First-principles data

compound & space group & method & remark & result & experimental value \\
\hline
Ir-Ni-Cu compound IrNiCu$_2$ & C2/m & r2SCAN & - & length of lattice vector a 8.604 Å; lattice constant b 2.566 Å; unit-cell parameter c 4.434 Å; calculated density 13.06 g/cm3; mean nearest-neighbour (NN) spacing 2.535 Å; β (conventional cell) 101.0 ° & - \\
Ga$_3$AlNAs$_3$ & Pmm2 & r2SCAN & - & length of lattice vector a 3.777 Å; lattice constant b 3.844 Å; unit-cell parameter c 10.55 Å; calculated density 5.151 g/cm3; mean nearest-neighbour (NN) spacing 2.276 Å & - \\
Pt2S2SeTe & P21/m & PBEsol & doubtful & length of lattice vector a 5.013 Å & - \\
Ca-Ni-Sn compound CaNiSn & P4/nmm & r2SCAN & - & length of lattice vector a 4.450 Å; unit-cell parameter c 6.804 Å; calculated density 5.362 g/cm3; mean nearest-neighbour (NN) spacing 2.743 Å; smallest first-neighbour distance of calcium 3.069 Å; largest Ca–ligand distance in the first coordination shell 3.420 Å & - \\
tin & Cmcm & r2SCAN & - & length of lattice vector a 4.641 Å; lattice constant b 12.91 Å; unit-cell parameter c 15.28 Å; calculated density 5.170 g/cm3; mean nearest-neighbour (NN) spacing 2.828 Å; smallest first-neighbour distance of tin 2.826 Å & Sn (β (white), I41/amd): density = 7.31 g/cm³ (293 K) \\
1T''-vanadium ditelluride & - & r2SCAN+D3(BJ) & - & length of lattice vector a 14.30 Å; lattice constant b 3.580 Å; unit-cell parameter c 9.128 Å; calculated density 6.981 g/cm3; mean nearest-neighbour (NN) spacing 2.617 Å; β (conventional cell) 110.8 ° & - \\
InGaPSb & P$\bar{4}$m2 & PBEsol & - & length of lattice vector a 4.220 Å; unit-cell parameter c 12.07 Å; calculated density 5.213 g/cm3; mean nearest-neighbour (NN) spacing 2.539 Å & - \\
Ag2Cr2O7 & C2/m & r2SCAN & - & length of lattice vector a 7.325 Å; lattice constant b 9.041 Å; unit-cell parameter c 4.897 Å; calculated density 4.541 g/cm3; mean nearest-neighbour (NN) spacing 1.770 Å; β (conventional cell) 103.2 ° & Ag2Cr2O7 (P-1): density = 4.77 g/cm³ \\